Calculated properties

* protonolysis reaction IrF₆(g) + HCl(g) → IrClF₅(g) + HF(g): ωB97M-V//ωB97X-D3(BJ) (remark: this method missed its lab check on activation energies; one step's saddle wasn't found in DFT; strong spin-orbit coupling is left out) transition-state enthalpy at 298 K (relative to the separated reactants, quartet path, step 2 of 2) 98.0 kJ/mol
* gas-phase silylation Rh(EtCp)(chd) + SiH4 → Rh(SiH3)(chd) + EtCpH, EtCpH: 1-ethylcyclopentadiene, chd: 1,3-cyclohexadiene: PBE0-D3(BJ)//ωB97X-D3(BJ) (remark: not checked against measurements; part of the path wasn't followed, so the barrier may be higher) transition-state enthalpy at 298 K (relative to the separated reactants, singlet path, step 1 of 2) 116.6 kJ/mol
* the gas-phase silylation Pt(CH3)2(cod) + SiH4 → Pt(SiH3)(CH3)(cod) + CH4, cod: 1,5-cyclooctadiene: PW6B95-D3(BJ)//ωB97X-D3(BJ) (remark: not checked against measurements) transition-state enthalpy at 298 K (relative to the separated reactants, singlet path, step 2 of 2) 78.9 kJ/mol
* homogeneous gas reaction RhCl(PF₃)₂ + H → Rh(PF₃)₂ + HCl (abstraction by H): r²SCAN-D4//ωB97X-D3(BJ) (remark: the same calculation in ωB97M-V missed its lab check on activation energies; the saddle lies below the separated products; part of the path wasn't followed, so the barrier may be higher) transition-state enthalpy at 298 K (relative to the separated reactants, doublet path) -133.9 kJ/mol
* the gas-phase silylation Pt(MeCp)(CH3)3 + SiH2Cl2 → Pt(SiHCl2)(MeCp)(CH3)2 + CH4: ωB97M-V//ωB97X-D3(BJ) (remark: not checked against measurements; DFT didn't confirm the whole path; part of the path wasn't followed, so the barrier may be higher) transition-state enthalpy at 298 K (relative to the separated reactants, singlet path, step 2 of 2) 113.0 kJ/mol
* gas-phase silylation Ru(EtCp)2 + SiH4 → Ru(EtCp)(SiH3) + EtCpH, EtCpH: 1-ethylcyclopentadiene: r²SCAN-D4//ωB97X-D3(BJ) (remark: not checked against measurements) transition-state enthalpy at 298 K (relative to the separated reactants, singlet path, step 2 of 2) 131.6 kJ/mol
* HfF₄ + Al(C₂H₅)₃ → Hf(C₂H₅)F₃ + Al(C₂H₅)₂F (gas-phase ligand exchange): PBE0-D3(BJ)//ωB97X-D3(BJ) (remark: not checked against measurements; one step's saddle wasn't found in DFT) transition-state enthalpy at 298 K (relative to the separated reactants, singlet path, step 2 of 2) -44.9 kJ/mol
* gas-phase reaction HN(CH3)2 + Si(OH)3(Si(OH)3) → SiH(OH)3 + Si(OH)3(N(CH3)2), second reactant: a molecular model of an oxygen vacancy, which is an Si-Si bond; surface modeled: silica: PBE0-D3(BJ)//ωB97X-D3(BJ) (remark: not checked against measurements) transition-state enthalpy at 298 K (relative to the separated reactants, singlet path, step 2 of 2) 11.9 kJ/mol
* GaF₃ + AlH₃ → GaHF₂ + AlH₂F (gas-phase ligand exchange): r²SCAN-D4//ωB97X-D3(BJ) (remark: not checked against measurements) transition-state enthalpy at 298 K (relative to the separated reactants, singlet path, step 2 of 2) -187.1 kJ/mol
* Co(CH₂CHCH₂)(CO)₃ + Si₂H₆ → CoH(CO)₃ + CH₂CHCH₂SiH₂SiH₃ (gas-phase ligand exchange): PBE0-D3(BJ)//ωB97X-D3(BJ) (remark: not checked against measurements; DFT didn't confirm the whole path; a structure keeps a stray imaginary mode; part of the path wasn't followed, so the barrier may be higher) transition-state enthalpy at 298 K (relative to the separated reactants, singlet path) 118.3 kJ/mol
* gas-phase oxidative addition NbCp(CO)3 + SiH4 → NbH(SiH3)Cp(CO)3: r²SCAN-D4//ωB97X-D3(BJ) (remark: the same calculation in ωB97M-V missed its lab check on activation energies) transition-state enthalpy at 298 K (relative to the separated reactants, singlet path, step 2 of 2) -81.2 kJ/mol
* WF₆ + BH₃ → WHF₅ + BH₂F (gas-phase ligand exchange): ωB97M-V//ωB97X-D3(BJ) (ωB97X-V for some structures) (remark: not checked against measurements) transition-state enthalpy at 298 K (relative to the separated reactants, singlet path, step 2 of 2) 18.8 kJ/mol
* gas-phase reaction Si(OCH3)3(CH2CH2CH3) + Si(NH2)4 → Si(NH2)(OCH3)2(CH2CH2CH3) + Si(NH2)3(OCH3), second reactant: a molecular model of an amino group; surface modeled: silicon nitride: PW6B95-D3(BJ)//ωB97X-D3(BJ) (remark: not checked against measurements; a lower saddle may exist) transition-state enthalpy at 298 K (relative to the separated reactants, singlet path, step 2 of 2) 66.7 kJ/mol
* WF₆ + AlI₃ → WF₅I + AlFI₂ (gas-phase ligand exchange): r²SCAN-D4//ωB97X-D3(BJ) (ωB97X-V for some structures) (remark: not checked against measurements; part of the path wasn't followed, so the barrier may be higher) transition-state enthalpy at 298 K (relative to the separated reactants, singlet path) 23.8 kJ/mol
* gas-phase protolysis Pt(MeCp)(CH3)3 + HCl → Pt(MeCp)(CH3)2Cl + CH4: r²SCAN-D4//ωB97X-D3(BJ) (remark: the same calculation in ωB97M-V missed its lab check on activation energies) transition-state enthalpy at 298 K (relative to the separated reactants, singlet path, step 1 of 2) 90.7 kJ/mol
* gas-phase reaction Al(CH3CH(CH3)O)(CH3)2 + Si(NH2)4 → Al(CH3)2(NH2) + Si(NH2)3(OCH(CH3)2), second reactant: a molecular model of an amino group; surface modeled: silicon nitride: ωB97M-V//ωB97X-D3(BJ) (remark: not checked against measurements) transition-state enthalpy at 298 K (relative to the separated reactants, singlet path, step 1 of 2) -60.0 kJ/mol